- (101) surface of α-cristobalite SiO$_2$ with a single-silanol density of 4.9 nm⁻², Al atom (in CH3Al; bonded to C, and to 2 O of the surface) of the adsorbed product of the step O-AlMe2* + H → O-AlMe* + CH4 (earlier: AlMe3 monomer binds at O-H and loses Me as CH4), adsorbed at a surface density of 0.61 × 10¹⁴ per cm²: r²SCAN on r²SCAN+rVV10 geometries (remark: the product may have lower forms) ground-state partial charge on Al from Bader analysis 1.66 e, Bader charge on core-ionised Al, counting the hole's positive charge 2.01 e, ground-state μ$_{spin}$(Al) 0.21 Bohr magnetons, spin moment on the aluminum atom in the core-hole final state 0.35 Bohr magnetons, gain in QTAIM electron population of the adsorbate due to the core hole (exaggerates the charge transfer) 0.33
- 1T-RhTe2 [P-3m1], r2SCAN structure: r²SCAN with spin–orbit coupling (remark: without dispersion, so weakly bound layers or chains may lie too far apart) areal ballistic conductance for transport normal to the (0001) plane 0.394 ×10¹⁵ S/m², areal ballistic conductance for transport normal to the (10-10) plane 0.536 ×10¹⁵ S/m², areal ballistic conductance for transport normal to the (11-20) plane 0.541 ×10¹⁵ S/m², areal ballistic conductance for transport normal to the (10-11) plane 0.492 ×10¹⁵ S/m²
- third transition state in the aqueous cleavage of the Si-N bond of SiH2(NH2)-NHSiH3 (a cluster model of hydrogen-rich nitride or polysilazane) by water, 3 further explicit waters, in pure water, associative path; at this point: H transfer: B3LYP-D4/C-PCM internuclear distance of the scissile Si–N bond to the leaving group 2.097 angstrom, magnitude of the unstable-mode frequency 725 cm-1
- hydrogen interstitial (H_i) in amorphous InGaZnO$_4$, charge -1 (hydroxyl), O–Zn bond length 2.00 Å, O–In 2.14 and 2.32 Å, H to next O 1.67 Å: r2SCAN (remark: a learned potential made the glass; this method's wavenumbers just missed their lab check) calculated harmonic O-H stretch frequency 3056 cm-1, d_O-H 0.997 angstrom, Bader charge of the hydrogen atom 0.63 e
- elementary step Al(C$_2$H$_5$)$_3$Br* → Al(C$_2$H$_5$)$_3$* + Br* on the Al-terminated (110) surface of γ-TiAl: RPBE//rev-vdW-DF2 activation energy (E$_a$) relative to the adsorbed reactant state 0.43 eV
- gas-phase reaction GaMe2(NEtMe) → GaMe2(NHMe) + C2H4: r²SCAN-D4//PBE0-D3(BJ) (remark: not checked against measurements) one-step enthalpic barrier at 298 K 272.6 kJ mol⁻¹
- orthorhombic PtSi [Pnma, orthorhombic], free-standing [100] nanowire (d = 0.45 nm), longitudinal transport at 300 K, one 6-atom Pt$_3$Si$_3$ unit per period: PBEsol + non-self-consistent spin-orbit coupling on rescaled r²SCAN geometries (remark: not checked against measurements; partly reconstructed from the ideal cut; gapped, so only thermal carriers conduct and the value is very unsure) ballistic conductance 0.0008 G₀, specific ballistic conductance G$_b$/A 0.0004 ×10¹⁵ S/m², ballistic G/A as a fraction of the bulk value 0.0009, CRTA conductivity divided by the bulk value at identical τ 0.0001
- β-Si$_3$N$_4$(0001) with mixed NH$_2$ (6.0 per nm²) and NH (6.0 per nm²) termination, reaction N-Hf(NH2)2(NEtMe)* + NH3 → N-Hf(NH2)3* + HNEtMe (co-reactant's ligand exchange; following N-H* + Hf(NEtMe)4 → N-Hf(NEtMe)3* + HNEtMe and then N-Hf(NEtMe)3* + NH3 → N-Hf(NH2)(NEtMe)2* + HNEtMe and then N-Hf(NH2)(NEtMe)2* + NH3 → N-Hf(NH2)2(NEtMe)* + HNEtMe; the grafted Hf is bonded to one NH and one NH2 of the surface), A = 1.50 nm² per surface cell: transition-state theory on HSE06-D3(BJ)//r²SCAN+rVV10 (remark: r2SCAN+rVV10 missed its lab check on barriers) log10 k (s⁻¹) for barrier crossing from the adsorbed state, 300 °C 6.4, log10 k (s⁻¹) for barrier crossing from the adsorbed state, 400 °C 7.3
- gaseous Hf(NH3)⁺, doublet, cation of: amminehafnium: ωB97X-D3(BJ) d(Hf–N) 2.261 angstrom
- cubic HfN [Fm-3m, cubic], Au diffusing by the vacancy mechanism, on the Hf sublattice, in a pair with one Hf vacancy: PBEsol on r²SCAN geometries (remark: not checked against measurements; activation energies built on it missed their lab check) migration barrier in all three dimensions 4.15 eV, highest saddle-point energy for solute jumps, relative to the most stable solute–vacancy pair 4.15 eV
- amorphous Al$_2$O$_3$ with 7.2 OH per 100 Å² of surface, reaction O-H* + MoO2Cl2 → O-MoO2Cl* + HCl at a full inhibitor layer of HCOOH (bound by HCOOH + OH* → CHO2* + H2O; 4.5 per nm²), less one molecule per cell,, A = 1.11 nm² per cell: rev-vdW-DF2//r²SCAN+rVV10 (remark: not checked against measurements; an unconfirmed saddle; one patch of a glass that a learned potential made; the slab has a lower form) E$_{TS}$ relative to the separated reactants 0.46 eV, surface reaction barrier starting from the adsorbed state 1.19 eV
- gaseous IrO3, name: iridium trioxide: ωB97M-V//ωB97X-D3(BJ) (remark: not checked against measurements; the double hybrid and the other functionals disagree; spin-contaminated) negative-ion vertical detachment energy 3.59 eV
- the gas-phase ion-pair formation e⁻ + SnH2I2 → SnH2I⁺ + I⁻ + e⁻: CCSD(T)//ωB97X-D3(BJ) (remark: not checked against measurements) 0 K thermochemical threshold energy 7.21 eV
- ZnO, substitutional As on the Zn site, charge +2, spin 1/2, about C3v symmetry, nucleus: Zn with 4 O at 1.93 to 2.09 Å, 3.33 Å from the atom with the most spin, mean of 6 alike: r²SCAN on HSE06 geometries (remark: this charge is never the stable one) ⁶⁷Zn electric quadrupole coupling e²qQ/h 23.5 MHz, Voronoi spin population of the atom 0.008 electrons
- clean In$_2$O$_3$(111), bixbyite (D5_3) structure, reaction In* + SiBr4(g) → [1 Si in In's place, with 1 Br adsorbed]* + InBr3(g) at a top In atom (originally bonded to 5 O), surface area of 1.78 nm² per cell: rev-vdW-DF2//r²SCAN+rVV10 (remark: not checked against measurements) reaction energy ΔE of the surface conversion -2.86 eV
- adsorbate-free NiO(100), reaction Ni* + 2 Hacnac(g) → Ni vacancy holding 2 H + Ni(acnac)2(g) (acnac = 4-iminopent-2-en-2-olate) at a top Ni atom (originally bonded to 5 O), surface area of 1.38 nm² per cell: HSE06-D3(BJ)//r²SCAN+rVV10 (remark: r2SCAN+rVV10 missed its lab check on which materials etch) ΔE$_{rxn}$ per atom removed (overall reaction) 0.11 eV
- Ir_3 on clean monoclinic HfO$_2$(-111), adsorption only, no surface reaction: rev-vdW-DF2 (remark: the same calculation in r2SCAN+rVV10 missed its lab check; rests on an intact structure that is metastable against reacting with the surface) energy of the heaped or upright form less the flat-lying form -0.82 eV
- gaseous SiH3I, name: iodosilane: B2GP-PLYP-D3(BJ)//ωB97X-D3(BJ) (remark: not checked against measurements) adiabatic EA 0.28 eV, negative-ion vertical detachment energy 1.92 eV
- single oxygen vacancy with an added NH unit near the amorphous Al$_2$O$_3$/amorphous InGaZnO$_4$ heterointerface, 1.5 Å into the a-InGaZnO$_4$ from interface 1: TASK (remark: one site in one model; the glass itself may hold the carrier; the passivant doesn't stay bonded at the defect; includes a wider rearrangement of the stack; the same calculation in HSE06 missed its lab check) +4/+2 CTL referenced to the VBM of amorphous InGaZnO$_4$ 0.57 eV
- S substituting for Co at the Σ11 (113)[1-10] symmetric tilt grain boundary in fluorite CoSi2, 2.13 solute atoms per nm²: r2SCAN shortest S–Si interatomic distance 2.17 angstrom, shortest S–Co interatomic distance 2.25 angstrom, expansion normal to the boundary relative to the clean boundary 0.20 angstrom
- Sc_Al–V_N pair at the 180° (10-10) DW in wurtzite-phase AlN, zigzag IDB*, defect charge +1 e, positions (0.333, 0.667, 0) and (-0.333, 0.333, 0) in fractions of the non-polar parent unit cell, 1 defect/185 Å² of domain wall, wall constrained to stay flat while moving: PBEsol on r²SCAN+rVV10 geometries (remark: not checked against measurements) domain-wall motion barrier without the defect, for the same wall area 5.594 eV
- fluorosilicate glass (SiOF) with 7% F (modelled as Si36F8O68), one triplet O2 molecule, at one cell's lowest site, centred 3.15 Å from the nearest atom of the undisturbed glass, closest contact O to O 3.05 Å, at rest: r²SCAN+rVV10 (remark: the glass is a bond-switching model; the search can miss sites where the gas takes an electron or reacts) harmonic wavenumber ν̃ of the highest-frequency guest mode in a rigid glass matrix 1630 cm-1, harmonic vibrational frequency of the guest's 2nd highest mode with the glass atoms frozen 100 cm-1, 3rd highest harmonic eigenfrequency of the guest with the glass immobilised 70 cm-1, 4th largest harmonic wavenumber of the guest species with the host immobilized 60 cm-1, 5th largest harmonic wavenumber of the guest species with the host immobilized 50 cm-1, 6th largest harmonic wavenumber of the guest species with the host immobilized 40 cm-1
- gas-phase reaction HSCH$_2$CH$_2$SH⁻ (weakly bound complex) → HSCHCH$_2$SH + H⁻, parent molecule: 1,2-ethanedithiol: ωB97M-V//ωB97X-D3(BJ) (remark: not checked against measurements; the ion is at best metastable) 0 K dissociation energy 2.88 eV
- am-Ga$_2$O$_3$, O atom (bonded to 3 Ga; 3.72 Å from the defect) at an O vacancy holding two H (charge +2; as one H on metal and a hydroxyl; the missing O was bonded to 3 Ga; nearest metals Ga at 1.8 Å, Ga at 1.9 Å, Ga at 2.2 Å, Ga at 2.8 Å and Ga at 2.9 Å): r2SCAN (remark: not checked against measurements; a learned potential made the glass; without the cell's charged background, about 0.2 eV higher per unit of positive charge; with the core hole its sign may differ) O 1s BE shift (initial state only) vs. mean O BE of the defect-free film 0.11 eV, initial-state ΔBE(O 1s) vs. the same atom without the defect 0.11 eV